Computed values

Cu/InP(110) (single adatom, bare surface), no chemical reaction with the support by rev-vdW-DF2 (remark: the same calculation in r2SCAN+rVV10 missed its lab check; an atom lies within the surface) => binding energy against the free atom (positive if bound) 2.30 eV
NiAl(110) with 1.1 Br per nm² on the terrace, etch step *Al + *Br → AlBr(g) (the Al is an adatom, and takes Br from the terrace), periodic surface cell, 0.92 nm² in area by transition-state theory on rev-vdW-DF2//r2SCAN+rVV10 (remark: not checked against measurements; a higher saddle may lie on the way; the products lie above the transition state) => log10 of the rate constant of crossing the barrier in s⁻¹ (25 °C) 11.4, log10 of the rate constant of crossing the barrier in s⁻¹ (250 °C) 11.8, log10 of the rate constant of crossing the barrier in s⁻¹ (600 °C) 12.0
substitutional carbon (C_O) with additional fluorine near the a-HfO₂/a-In₂O₃ heterointerface, at a depth of 6.4 Å in amorphous In₂O₃ from interface 1 by HISS (remark: one site in one model; includes a wider rearrangement of the stack; an unsure charge correction; not checked against measurements) => binding energy (positive if bound) relative to a free F atom (Fermi level at the VBM of amorphous In2O3) -1.32 eV, binding energy (positive if bound) relative to a free F atom (Fermi level at mid-gap of amorphous In2O3) 0.16 eV, binding energy (positive if bound) relative to a free F atom (Fermi level at the CBM of amorphous In2O3) 1.64 eV
otherwise H-covered Si(001)-2×1 at ε∥ = −1.5%, reaction Cl* + H* → HCl(g) (recombinative desorption; both atoms leave one Si atom) with both atoms from the first of two neighbouring top atoms that aren't dimerised (SiH-Cl and SiH-H), slab model with a 2.29 nm² lateral cell by rev-vdW-DF2//r2SCAN+rVV10 (remark: r2SCAN+rVV10 missed its lab check on barriers) => activation barrier 2.38 eV, reverse barrier (from the adsorbed products) 0.47 eV
an adlayer of atomic Cl on Pt(111), 1.29 nm² cell by harmonic free energies on optB88-vdW//rev-vdW-DF2 (remark: rough, and ignores reactions) => equilibrium coverage (200 °C, under 10 Pa of Cl2) 9.3 per nm², equilibrium coverage (300 °C, under 10 Pa of Cl2) 7.8 per nm², equilibrium coverage (400 °C, under 10 Pa of Cl2) 7.8 per nm²
appearance of H⁺ from gaseous RuO₂H under electron impact (co-products: RuO₂ + 2 e⁻) by B2GP-PLYP-D3(BJ)//ωB97X-D3(BJ) (remark: not checked against measurements) => thermochemical threshold energy at 0 K 16.22 eV
the reaction SiHN(CH3)2* → N(CH3)2* + SiH* on Si-terminated hexagonal MoSi2(10-11) by rev-vdW-DF2 => N-Si distance in the transition state (breaking bond) 2.58 Å, magnitude of the transition state's imaginary frequency (rigid slab) 32 cm-1, net Bader charge on the adsorbate in the transition state -0.62 e, zero-point correction to the forward barrier -0.05 eV
TaN (11-20) twin boundary (WC type) by r2SCAN + Landauer transport (remark: this method missed its lab check on pure metals' clean boundaries; sensitive to the cell, as the crystal has few channels) => specific resistance 228 fΩ m², mean electron reflection probability 88.8 %, Landauer conductance per area 0.003892 ×10¹⁵ S/m²